Relaxed structures from a DFT study of AlCl3 adsorbed on Al-terminated θ-CuAl2(001) precovered with 2.2 hfac per nm²

They can include metastable forms and reference structures, such as a clean host or a free molecule. Learned potentials proposed many of the starting structures, and made any amorphous part.

A slab (Al80C20Cu30F24H4O8), relaxed in rev-vdW-DF2 with the first 60 atoms held:
166
Lattice="13.5152 0 0 0 13.5152 0 0 0 27.5" pbc="T T F"
Al 2.275 0.068 6
Al 5.474 0.428 6
Al 13.447 2.275 6
Al 3.131 2.635 6
Al 7.681 2.771 6
Al 10.88 3.131 6
Al 5.338 4.978 6
Al 8.537 5.338 6
Al 13.087 5.474 6
Al 2.771 5.834 6
Al 10.744 7.681 6
Al 0.428 8.041 6
Al 4.978 8.177 6
Al 8.177 8.537 6
Al 2.635 10.384 6
Al 5.834 10.744 6
Al 10.384 10.88 6
Al 0.068 11.24 6
Al 8.041 13.087 6
Al 11.24 13.447 6
Cu 0 0 7.218
Cu 9.461 1.352 7.218
Cu 5.406 2.703 7.218
Cu 1.352 4.055 7.218
Cu 10.812 5.406 7.218
Cu 6.758 6.758 7.218
Cu 2.703 8.109 7.218
Cu 12.164 9.461 7.218
Cu 8.109 10.812 7.218
Cu 4.055 12.164 7.218
Al 3.987 0.924 8.435
Al 7.186 1.284 8.435
Al 11.736 1.419 8.435
Al 1.419 1.779 8.435
Al 9.393 3.627 8.435
Al 12.591 3.987 8.435
Al 3.627 4.122 8.435
Al 6.826 4.482 8.435
Al 1.284 6.33 8.435
Al 4.482 6.69 8.435
Al 9.033 6.826 8.435
Al 12.232 7.186 8.435
Al 6.69 9.033 8.435
Al 9.889 9.393 8.435
Al 0.924 9.529 8.435
Al 4.122 9.889 8.435
Al 12.096 11.736 8.435
Al 1.779 12.096 8.435
Al 6.33 12.232 8.435
Al 9.529 12.591 8.435
Cu 0 0 9.653
Cu 9.461 1.352 9.653
Cu 5.406 2.703 9.653
Cu 1.352 4.055 9.653
Cu 10.812 5.406 9.653
Cu 6.758 6.758 9.653
Cu 2.703 8.109 9.653
Cu 12.164 9.461 9.653
Cu 8.109 10.812 9.653
Cu 4.055 12.164 9.653
Al 5.511 0.449 10.727
Al 10.965 3.12 10.713
Al 8.024 13.132 10.716
Al 3.129 2.578 10.832
Al 2.832 5.82 10.765
Al 0.377 8.027 10.847
Al 4.989 8.194 10.801
Al 8.206 8.545 10.792
Al 2.592 10.423 10.769
Al 5.821 10.729 10.824
Al 11.251 13.413 10.848
Al 2.269 0.044 10.935
Al 0.009 2.262 10.872
Al 7.705 2.781 10.912
Al 5.418 4.972 10.878
Al 8.552 5.326 10.879
Al 13.077 5.463 10.909
Al 10.752 7.697 10.865
Al 10.385 10.878 10.889
Al 0.022 11.279 10.89
Cu 9.519 1.383 12.102
Cu 10.822 5.455 12.112
Cu 2.651 8.131 12.109
Cu 8.078 10.868 12.064
Cu 4.105 12.196 12.089
Cu 0.051 0.012 12.187
Cu 5.485 2.747 12.157
Cu 1.355 4.053 12.169
Cu 6.8 6.75 12.162
Cu 12.151 9.535 12.175
Al 6.424 12.487 12.925
Al 11.83 1.657 12.993
Al 3.675 4.271 13.006
Al 1.034 9.761 13.028
Al 4.151 0.953 13.066
Al 9.609 3.631 13.121
Al 1.239 6.39 13.063
Al 4.452 6.792 13.092
Al 9.069 7.052 13.149
Al 6.684 9.064 13.111
Al 4.138 9.903 13.092
Al 9.426 12.676 13.053
Al 9.777 9.618 13.323
Al 7.323 1.398 13.388
Al 1.241 1.921 13.444
Al 12.62 4.165 13.428
Al 11.862 7.441 13.378
Al 12.351 11.812 13.449
Al 2.003 12.187 13.444
Al 6.651 4.667 13.452
O 2.777 1.19 14.308
O 8.16 3.881 14.297
O 13.305 6.716 14.28
O 10.656 12.035 14.308
O 10.568 7.196 14.72
O 0.223 1.966 14.941
C 7.775 2.637 15.03
O 5.687 4.795 14.973
C 10.22 10.788 15.011
O 13.191 11.284 14.956
C 13.018 5.476 15.067
C 2.455 13.463 15.073
F 1.883 5.563 15.215
F 10.151 2.551 15.284
F 8.17 12.005 15.321
F 4.854 13.382 15.263
C 10.755 6.347 15.774
C 12.587 10.446 15.816
C 0.357 1.047 15.919
C 8.948 2.28 15.93
C 6.603 2.8 15.919
C 5.717 3.809 15.883
C 11.828 5.559 15.94
C 11.27 10.176 15.857
C 9.061 11.149 15.935
C 3.667 13.125 15.938
C 1.319 0.115 15.998
C 0.719 5.36 15.976
F 1.025 9.121 16.01
F 3.413 3.406 16.186
F 8.421 6.249 16.166
F 11.627 0.432 16.301
F 8.936 0.974 16.251
F 8.366 10.041 16.284
F 3.677 11.818 16.277
F 0.822 4.176 16.575
H 10.911 9.455 16.591
H 6.491 2.033 16.689
C 0.051 9.768 16.739
C 4.545 3.845 16.833
H 11.849 4.905 16.815
C 9.635 6.428 16.777
H 1.268 12.906 16.811
C 12.719 1.017 16.89
F 0.769 6.312 16.931
F 3.762 0.324 17.079
F 9.012 2.977 17.082
F 9.43 11.769 17.076
F 12.33 2.26 17.269
F 4.283 5.098 17.264
F 9.584 7.659 17.356
F 12.992 8.856 17.544
F 0.709 10.66 17.524
F 9.744 5.522 17.76
F 4.712 3.054 17.91
F 12.987 0.309 18.004
